DFT results

Calculations on NaScSe$_2$ (space group R$\bar{3}$m) with HSE06+D3 yield a theoretical E$_g$ (direct) of 3.04 eV, a calculated density of 4.35 g/cc and a signed distance to the hull of all other phases (positive above) of -160 meV per atom.

Calculations on K$_2$O$_4$ScY (space group C2/m) with HSE yield a theoretical E$_g$ (direct) of 5.47 eV.

Calculations on Br$_2$IPbRb (space group P4/mbm) with HSE yield a theoretical E$_g$ (direct) of 2.14 eV.

Calculations on BrCs$_2$F$_2$H (space group P4/mmm) with r²SCAN yield a theoretical E$_g$ (direct) of 4.65 eV.

Calculations on DyBO3 (space group P212121) with HSE (remark: 4f levels left out) yield a theoretical E$_g$ (direct) of 6.97 eV.

With HSE, we obtain for aluminium thiophosphate (space group P222) a theoretical E$_g$ (direct) of 3.73 eV.

Calculations on Ag$_2$Br$_6$Zr (space group P$\bar{3}$1c) with r2SCAN+rVV10 yield a theoretical E$_g$ (direct) of 1.97 eV.

Calculations on Br$_2$SSi$_2$ (space group C2/m) with HSE yield a theoretical E$_g$ (direct) of 1.71 eV.